DFT results

Formula; Symmetry; System; Functional; Remark; Result
fluorinated α-Al₂O₃(0001) with 10.2×10¹⁴ F/cm²; -; reaction Al(Me2amd)2* + F* → Al vacancy + AlF(Me2amd)2(g) (Me2amd = N,N'-dimethylacetamidinate) at a top Al atom (originally bonded to 3 F and 3 O), for a reconstructed variant of the surface, lateral cell area 1.37 nm²; RPBE//r2SCAN+rVV10; "not checked against measurements; the surface has many rebuilt forms, and lower ones may exist"; desorption energy of the etching product 2.70 eV
MoSi₂ (moly disilicide); I4/mmm, #139; cleavage along a (001) plane doped with Co at Mo sites, C11b structure, Co sheet of 2.44 nm⁻² or 1 per 4 primitive surface cells, uncharged cell, fracture plane between atomic layers spaced 1.33 Å, Si outermost on each face; DFT (r2SCAN); not checked against measurements; "change in relaxed cleavage energy per cobalt atom (energy of segregation from the crystal to the cleaved surface, negative means embrittlement) -1.71 eV; relative change in relaxed cleavage energy compared with the pristine crystal -13.6 %; Griffith work of fracture after relaxation (both fracture surfaces together) 4.26 J m-2"
amorphous SiOCN with 11% H (modelled as Si40O40N18C10H14); -; reaction Si-N + H2S → Si-SH + H-N of one molecule with one Si-N bond, at one 1.81 Å bond picked as typical, with the attacked Si bonded to 2 O and 2 N, and the leaving N to 3 Si at angles of 106° and 127° to the bond; transition-state theory on r2SCAN+rVV10; "not checked against measurements; the glass is a bond-switching model; no tunnelling or back reaction"; lg A at 900 °C (prefactor A in s⁻¹, incl. ZPVE contribution) 11.7
O/Si₀.₅Ge₀.₅(100)-p(2×2) (buckled dimers) at 19.6 O nm⁻², from the clean surface; -; reaction O(g) → O(surface), 1.23 nm² slab cell; rev-vdW-DF2//r2SCAN+rVV10; "r2SCAN+rVV10 missed its lab check on metals; a rebuilt layer, which a real surface needn't reach; one random arrangement of the alloy"; average reaction energy from zero to this coverage -6.98 eV
Ru-site Si in amorphous Ru₇₂B₂₈; -; mean value over the sites sampled; RPBE on r2SCAN geometries; "not checked against measurements; a learned potential made the glass; some hops end in hardly any well; other atoms move most in some hops; sites were chosen for an easy hop of the host's atom"; vacancy-mediated migration barrier into an adjacent Ru vacancy 0.79 eV
Langmuir–Hinshelwood step Si₃H₈* + I* → SiH₃SiH₂SiH₂* + HI* on I-precovered (6.5 I per nm²), Si-terminated TaSi₂(101̄2); -; slab cell with a surface area of 1.53 nm²; optB88-vdW//rev-vdW-DF2; "the same calculation in rev-vdW-DF2 missed its lab check on clean surfaces' barriers; the surface itself rearranges; an adsorbed state may be short-lived; it may split as it lands; the barrier may be too high, as the path starts above the reactants' lowest state; the layer rearranges into a higher form than its reference, and a lower one may exist; the search may have missed a lower arrangement of the layer; a lower path, on which other bonds change too, may exist"; ΔE‡ from the separately adsorbed reactants 2.45 eV
CHCCHCCHO + O → CHCCHCCO + OH reaction with all species adsorbed on Rh(100); -; -; RPBE//rev-vdW-DF2; not checked against measurements; ΔE_rxn (species adsorbed separately) -0.41 eV
a-GeSe₂; -; one Kr atom, diffusion bottleneck in a single cell, its center 2.23 Å from the closest atom of the guest-free glass, closest contact d(Kr–Se) = 3.14 Å; r2SCAN+rVV10; "not checked against measurements; a learned potential made the glass"; "permeation barrier (highest point on the lowest-barrier path through the glass, relative to the free gas) 1.14 eV; ZPVE contribution to the permeation energy barrier 0.01 eV"